DFT results

Compound	Space group	Method	Volume [Å³ per atom]
CoAuSi₂	Pmc2₁, #26	PET-OMat-S (machine-learned potential)	14.2